Computed values

[PBEsol] rhombohedral Be3ZnSeTe3 (R3m, No. 160): lowest optical phonon at the zone centre (negative if imaginary) = 42.77 cm⁻¹
[PBEsol] Sn6SiC (P3m1), +0.75% biaxial strain in the (0001) plane: lowest optical phonon at the zone centre (negative if imaginary) = 23.57 cm⁻¹